1. AlN(10-10), with one OH on each top Al and one H on each top N, after replacing 2.2 OH per nm² by Br, 0.93 nm² cell: r²SCAN+rVV10 (remark: from a provisional projection; the starting surface has a lower form) mean ICOHP per Br-Al bond, added Br with 1 Al neighbors -6.42 eV, mean Br-Al bond order (ICOBI) for added Br bonded to 1 Al 0.83